Task: estimate the DD-r2SCAN result for a nearest-neighbor Ge_{Si}–F_{i} pair in diamond cubic Si (spin state with total moment 1 μB for defect charge 0 and 0 μB for defect charge -1, metastable form of the defect at charge -1) (remark: one charge is never the lowest (negative U); it has rearranged away from the named sites; the pair isn't bound at some charges; one charge would lose its carrier to a band).
Answer: mass-weighted structural difference ΔQ = (Σ m_i ΔR_i²)^½ between charge states 0 and -1 2.34 amu^½ Å and ΔR_max between charge states 0 and -1 0.26 Å

Q: What does r²SCAN give for an O atom (bonded to 3 Ga; 2.89 Å from the defect) at an O vacancy (charge 0; the missing O was bonded to 3 Ga; nearest metals Ga at 1.5 Å, In at 2.2 Å, Ga at 2.8 Å, Ga at 2.9 Å and Ga at 3.4 Å) in amorphous indium gallium oxide with an atomic In:Ga ratio of 1:2 (remark: such values missed their lab check; a learned potential made the glass)?
A: The ¹⁷O NMR quadrupolar coupling parameter C_Q is 5.30 MHz and the electric field gradient asymmetry parameter is 0.73.

Q: What does r2SCAN+rVV10 give for a free-standing (011) slab of polar orthorhombic (Pca21) Hf0.5Zr0.5O2 with 8 cation layers (polar axis c, Hf and Zr in alternate planes, with 1 × (O added as a peroxide) on each face per 37 Å² cell, faces named by its polarization as cut) (remark: not checked against measurements; the film left that phase as it relaxed, and what it became depends on the search)?
A: The layer-averaged bond length for cation layer 1 (layer 1 at the positive polar face) is 2.086 Å, the layer-averaged bond length for cation layer 2 (layer 1 at the positive polar face) is 2.160 Å, the layer-averaged bond length for cation layer 3 (layer 1 at the positive polar face) is 2.112 Å, the layer-averaged bond length for cation layer 4 (layer 1 at the positive polar face) is 2.124 Å, the layer-averaged bond length for cation layer 5 (layer 1 at the positive polar face) is 2.124 Å and the layer-averaged bond length for cation layer 6 (layer 1 at the positive polar face) is 2.112 Å.

Q: What does HSE06 give for V_O near the interface of orthorhombic HfO2 with its (100) face on amorphous SiO2 (0.3 Å from interface 1 on the o-HfO2 side, site with 2 Hf and 1 Si neighbours) (remark: one site in one model)?
A: The net magnetic moment (spin only) in charge state -2 is 0.00 μB and the minimum cross-vacancy Si-Hf distance, q = -2 is 2.59 Å.

Q: What does r2SCAN on HSE06 geometries give for a nearest-neighbor C_{Al}–C_{Al} pair in sapphire (Al2O3) (charge +3, spin 1/2, about C1 symmetry, nucleus: C with 3 O at 1.27 to 1.31 Å, part of the defect, 4.17 Å from the atom with the most spin)?
A: The site spin magnetisation (Voronoi-cell integration) is 0.000 electrons.

Task: estimate the r2SCAN molecular dynamics result for the recoil ejection of O from the surface of Ru(0001), with a quarter layer of O in hcp hollows (2×2) (kick along the outward normal to the O atom, which has 3 O-Ru bonds to the surface and is outermost, 1.01 nm² cell at 0 K) (remark: this method missed its lab check on differences between elements' cohesive energies; from the kinematics of one elastic head-on hit from behind, so not a sputtering threshold).
Answer: minimum incident He ion energy to reach the recoil threshold 9.58 eV, minimum incident Ne ion energy to reach the recoil threshold 6.21 eV, minimum incident Ar ion energy to reach the recoil threshold 7.51 eV, minimum incident Kr ion energy to reach the recoil threshold 11.4 eV, minimum incident Xe ion energy to reach the recoil threshold 15.8 eV and electron energy E_e required to produce the threshold recoil in a head-on elastic collision 42.9 keV

Task: estimate the r²SCAN result for Cd diffusing by the vacancy mechanism in tetragonal MoSi2 in I4/mmm (occupying the Si lattice site, associated with a missing Si atom).
Answer: Bader charge on Cd at the saddle point 0.00 e, Cd magnetic moment at the saddle point 0 μB, transition-state relaxation volume 8.1 Å^3, minimum Cd-Si distance at the transition state 2.62 Å and minimum Cd-Mo distance at the transition state 2.70 Å

Q: What does rev-vdW-DF2 give for the elementary step CH3CH(CH3)NCHCHNC(CH3)CH3* + * → CH3CH(CH3)NCHCNC(CH3)CH3* + H* on Ni(111)?
A: The C-H bond length in the transition state (breaking bond) is 1.64 Å, the magnitude of the TS imaginary frequency with the slab atoms held fixed is 874 cm-1, the q_ads(TS), net Bader charge is -0.57 e and the ZPE correction to E_a,fwd is -0.16 eV.

Q: What does HSE06 give for a nearest-neighbor Ca_{Al}–Zr_{Al} pair in 2H-AlN (charge -1, spin 1/2, about Cs symmetry, nucleus: Al with 4 N at 1.89 to 1.90 Å, 5.29 Å from the atom with the most spin)?
A: The ²⁷Al nuclear quadrupole coupling constant (NQCC) is 2.06 MHz, the asymmetry parameter η is 0.42, the site spin magnetisation (Voronoi-cell integration) is 0.002 electrons, the spin-up minus spin-down s occupation in the atom's PAW sphere is 0.001 electrons and the local p-channel spin population (PAW-sphere projection) is 0.001 electrons.

Q: What does DD-r2SCAN give for a nearest-neighbor Al_{Zn}–Va_{Zn} pair in zinc-blende ZnS in F-43m (global-minimum configuration found for each charge state) (remark: not checked against measurements)?
A: The defect relaxation volume in charge state -1 at E_F = E_VBM is -8.8 Å^3, the relaxation volume in charge state -1 with the Fermi level at the conduction band minimum is -18.6 Å^3, the lower bound over defect orientations of the formation energy change per unit tensile biaxial strain in the (001) plane, charge -1, Fermi level at VBM is 29 meV/%, the maximum dE_f/dε over defect orientations for biaxial tensile strain in the (001) plane, q = -1, E_F at the VBM is 38 meV/%, the lowest slope of formation energy vs. tensile strain among defect orientations, uniaxial stress along [110], charge -1, Fermi level at the valence band maximum is 12 meV/% and the maximum strain derivative of the defect formation energy over orientations, uniaxial tension along [110], charge state -1, Fermi level at the VBM is 19 meV/%.

Q: What does PBE0-D3(BJ)//ωB97X-D3(BJ) give for gaseous RhClI2 (remark: a ground state's spin is unsure)?
A: The singlet–triplet energy difference (triplet minus singlet) is -0.8 kJ/mol.

Task: estimate the RPBE result for Ni at the coincidence interface of Rh(111) with O-terminated α-quartz SiO2(0001) (one solute atom per 0.81 nm², matched at 13:4 surface cells, rotated by 13.9°, SiO2 strained by -1.5% and -1.5%) (remark: not checked against measurements; an idealized interface, with no sites tried inside the SiO2).
Answer: solute segregation energy to the lowest-energy site from a substitutional site in bulk Rh (negative if bound) -0.86 eV

Task: estimate the ωB97M-V/SMD//B3LYP-D4 result for Ge-O bond breaking by H3PO4(aq) in GeO2 modeled as a Ge(OH)3-OGe(OH)3 cluster (with 1 more explicit water and 1 M etchant, adduct-forming associative path) (remark: this method missed its lab check).
Answer: Gibbs free energy of the product complex relative to the separated reactants at 25 °C 6.8 kJ/mol

Q: What does r2SCAN+rVV10//rev-vdW-DF2 give for atomic H adsorbed on Ir(111) precovered with 1.2 (Cp) per nm² (1.61 nm² cell) (remark: the same calculation in rev-vdW-DF2 missed its lab check on clean surfaces; the clean surface's cell may differ in width)?
A: The adsorption energy difference from the bare surface (positive if weaker) is 0.04 eV.

Task: estimate the r²SCAN result for a solute B atom at the [1-10] symmetric tilt CSL boundary Σ27(115) in fcc Cu (solute coverage of one atom per 1.00 nm²) (remark: not checked against measurements).
Answer: ΔE_seg,FS from interstitial bulk Cu, minimum-energy site on either fracture surface, negative if bound -1.02 eV

Q: What does r2SCAN + T-matrix give for Sc on Hf's site in monoclinic HfO2 in P21/c (charge -1) (remark: not checked against measurements; the defect's scattering is probably a little low; a charged defect's resonance can depend on the cell's size; the host's anharmonic force constants fit less well than usual)?
A: The lowest resonant phonon-scattering frequency, sharp or broad, from the scattering phase shifts is 4.4 THz.

Q: What does r²SCAN give for Mo-doped Zn2SnO4 (P4122), 25% Mo_Sn, 3.1×10²¹ cm⁻³ (periodic dopants in the neutral charge state, lattice vectors of the r2SCAN-relaxed undoped host) (remark: not checked against measurements)?
A: The direction-averaged linear strain of the lattice at zero stress is -0.172 %, the lattice strain parallel to c on releasing the cell constraint is 0.272 %, the eigenstrain perpendicular to the c axis is -0.394 %, the linear lattice dilation per unit dopant density is -0.56 Å^3 and the calculated lattice-strain component of ΔE_g upon doping is 0.007 eV.

Task: estimate the ωB97X-D3(BJ) result for the gas-phase protolysis Ru(OH)Cl(CO)3 + H2O → Ru(OH)2(CO)3 + HCl.
Answer: length of the newly formed Ru–O bond in the first product 1.92 Å, Mayer bond order between the newly bonded Ru and O atoms in the first product 0.95, Hirshfeld stockholder charge on the first product's ruthenium atom 0.47 e, H–Cl internuclear separation for the new bond in the second-listed product 1.28 Å and Mayer bond order (MBO) of the newly formed H–Cl bond in the second product 0.99

Task: estimate the rev-vdW-DF2 result for the reaction Ti(CH3)2Cp2(g) + Si2H6(g) → TiSi2(s) + 4 CH3CCH(g) + 3 H2(g) (remark: this method missed its lab check, putting depositions too far uphill).
Answer: reaction energy without zero-point or thermal corrections 5.69 eV, ΔG_rxn (200 °C, each gas at 1 bar) 1.75 eV, ΔG_rxn (300 °C, each gas at 1 bar) 1.00 eV and ΔG_rxn (400 °C, each gas at 1 bar) 0.26 eV

Task: estimate the HSE06 result for Co on Ga's site in zinc-blende GaAs in F-43m (charge -1, spin 3/2, about Td symmetry, nucleus: As with 1 Co at 2.42 Å and 3 Ga at 2.43 Å, 2.42 Å from the atom with the most spin, mean of 4 alike).
Answer: quadrupole coupling constant e²qQ/h of ⁷⁵As -81.7 MHz, asymmetry parameter η 0.00, site spin magnetisation (Voronoi-cell integration) 0.038 electrons, spin-up minus spin-down s occupation in the atom's PAW sphere 0.005 electrons, local p-channel spin population (PAW-sphere projection) 0.007 electrons and integrated d spin density inside the atomic PAW sphere 0.002 electrons

Q: What does r2SCAN+rVV10 give for polar orthorhombic (Pca21) ZrO2 ((101) film at 0% biaxial strain, uniform polarization reversal with the polar and spacer layers swapping roles) (remark: not checked against measurements)?
A: The P_s = ΔP/2 along the c axis is 53.8 μC cm⁻² and the OOP spontaneous polarization is 38.7 μC cm⁻².

Q: What does a collision-limit estimate on CCSD(T)//PBE0-D3(BJ) give for the gas-phase reaction HfCl3(O2CH) → HfCl3 + O2CH (remark: not checked against measurements; a large T1 diagnostic; the program warned about an electronic state)?
A: The log10 of the upper-bound first-order rate constant (s⁻¹) in the high-pressure limit at 200 °C is -42.0, the log10 of the upper-bound first-order rate constant (s⁻¹) in the high-pressure limit at 300 °C is -31.4 and the log10 of the upper-bound first-order rate constant (s⁻¹) in the high-pressure limit at 400 °C is -24.0.

Q: What does r²SCAN give for Re on Mo's site in Mo3Si in Pm-3n (remark: not checked against measurements)?
A: The solution energy of Re relative to bulk Re and bulk Mo is 0.42 eV.

Task: estimate the HSE06 on r2SCAN geometries result for a Zn atom (bonded to 4 O; 2.74 Å from the defect) at two interstitial H from a split H2 (charge 0; as one H on metal and a hydroxyl; the metals nearest to either H are Zn at 1.7 Å, Zn at 1.8 Å, In at 2.7 Å, Zn at 2.7 Å and Zn at 2.7 Å) in amorphous In-Ga-Zn-O (In:Ga:Zn = 5:1:6) (remark: such values missed their lab check; a learned potential made the glass).
Answer: ⁶⁷Zn C_Q 22.6 MHz

Q: What does BEEF-vdW on rev-vdW-DF2 geometries give for an ordered monolayer of the phosphonic acid C10H6F17O3P (R-PO(OH)2 → RPO3* + H2, R = 1H,1H,2H,2H-perfluorodecyl) on bare Ag(111) surface (2.32 molecules/nm², 1 per cell) (remark: not checked against measurements)?
A: The energy change per molecule on reaction of the gas with the uncoated surface (negative if energy is released) is -0.35 eV and the work function of the bare surface is 4.63 eV.

Q: What does PBE0-D3(BJ)//ωB97X-D3(BJ) give for the product complex of the gas-phase ligand exchange Rh(acac)(cod) + SiH2I2 → Rh(cod)I + SiH2IOC(CH3)(CHC(CH3)(O)) (singlet; acac: acetylacetonate, cod: 1,5-cyclooctadiene) (remark: not checked against measurements)?
A: The 298 K enthalpy referenced to the isolated reactants is -97.1 kJ/mol.

Task: estimate the RPBE//rev-vdW-DF2 result for H2(ads) on PhEt/Mo(321) (PhEt coverage 1.8 nm⁻²) (1.67 nm² cell, PhEt: ethylbenzene) (remark: the same calculation in rev-vdW-DF2 missed its lab check on clean surfaces; it may split as it lands; the clean surface's cell may differ in width).
Answer: adsorption energy difference from the bare surface (positive if weaker) 0.27 eV

Task: estimate the r2SCAN ΔSCF result for an O atom (neighbours Ga at 1.86 Å (which has 4 O), Ga at 1.89 Å (4 O), Ga at 1.98 Å (4 O); 1.81 Å from the defect) at an O vacancy (charge +2; the missing O was bonded to 3 Ga; nearest metals Ga at 1.8 Å, Ga at 2.4 Å, Ga at 2.6 Å, Ga at 2.9 Å and Ga at 3.3 Å) in amorphous Ga-Zn oxide (Ga:Zn = 5:1) (remark: not checked against measurements; a learned potential made the glass; includes a lasting rearrangement of the glass; without the cell's charged background, about 0.2 eV higher per unit of positive charge).
Answer: O 1s core-level binding energy shift relative to the O average in the defect-free film 0.63 eV

Q: What does HSE06 give for a nearest-neighbor C_{O}–Va_{O} pair in β-Ga2O3 in C2/m (at O sites with 3 Ga neighbors (average 1.91 Å) and 4 Ga neighbors (average 2.01 Å), spin moment 0 μB in the 0 charge state and 1 μB in the -1 charge state) (remark: one charge is never the lowest (negative U); one vibration describes it poorly; such values missed their lab check)?
A: The Huang–Rhys S of the final charge state 0 after a vertical transition at the geometry of charge state -1 is 83, the effective phonon energy at charge 0, 0/-1 configuration coordinate is 18 meV and the effective phonon energy at charge -1, 0/-1 configuration coordinate is 23 meV.

Q: What does rev-vdW-DF2//r2SCAN+rVV10 give for the etch step *Ti + *OH + HF(g) → *Ti-F + H2O(g) (HF turning OH into H2O) on hydroxylated anatase TiO2(001) surface with 4.7 terminal OH per square nanometre (surface unit cell of 1.28 nm²) (remark: not checked against measurements)?
A: The reactant adsorption energy before reaction (negative means binding) is -0.70 eV, the energy of reaction at the most favorable site found, from isolated reactants to desorbed products is -0.43 eV and the reaction energy from the separated reactants to the adsorbed products, before desorption is -0.30 eV.

Task: estimate the LDA result for In2SeTe2 monolayer, α-In2Se3 structure, selenium-indium-tellurium-indium-tellurium from the bottom (initialized polar with the tetrahedrally coordinated metal underneath the octahedrally coordinated one, then relaxed) (remark: not checked against measurements; rough, as the gap is nearly or fully closed; another form is lower than the polar one).
Answer: geometric thickness (between the outermost planes of atomic centers) 7.16 Å, z_X,mid − (z_M1 + z_M2)/2 0.459 Å, out-of-plane polarization P_2D (positive upward) -5.96 pC/m and change in electrostatic potential from the vacuum below to the vacuum above -0.673 V

Q: What does r2SCAN+rVV10 give for a heterobilayer of SnSSe atop SnSe2 obtained from AbC CaB stacking by shifting the upper layer 5/12 of the cell's long diagonal, S-Sn-Se from the bottom (stacking written bottom to top (capitals = anions), both layers on one strained lattice, AbC AbC at 1/3) (remark: not checked against measurements)?
A: The E − E(AbC AbC) is 12.27 meV per unit cell, the interlayer separation measured between the facing planes of atoms is 3.131 Å and the potential step (top vacuum minus bottom vacuum) is 228.4 mV.